DFT results

compound, system, functional, maximum host-atom displacement induced by all H atoms in the cell [Å], substrate deformation energy per supercell caused by all its H atoms [eV]
transition state for H diffusion into Rh(100), "H overlayer of 15.5 nm⁻² (9/cell), least-bound adatom between its lowest-energy sites at depth ≤ 2.15 Å and at 2.15–4.3 Å, the rest remaining on the surface", rev-vdW-DF2, 0.14, 0.38